Calculations on an ordered monolayer of the amine C10H6F17N (R-NH2 → RNH2*, R = 1H,1H,2H,2H-perfluorodecyl) on clean iridium (111) surface (2.62 molecules per nm², 1 per cell) with optB88-vdW on rev-vdW-DF2 geometries (remark: not checked against measurements; noisy by about 0.05 eV) yield a work function of the uncoated surface of 5.78 eV.